compound	case	method	remark	quadrupole coupling C_Q of ¹⁷O [MHz]
amorphous-phase InGaZnO$_{4}$	O atom (bonded to 2 In and 1 Ga; 3.34 Å from the defect) at an O vacancy holding one H (charge -1; as H on metal; the missing O was bonded to 3 In and 1 Ga; nearest metals Ga at 2.0 Å, Ga at 2.2 Å, In at 2.3 Å, In at 2.3 Å and In at 2.9 Å)	LAK on r²SCAN geometries	such values missed their lab check; a learned potential made the glass; metals trap two of the electrons, and in HSE06 such forms are almost never as stable as charge +1; includes a lasting rearrangement of the glass	3.76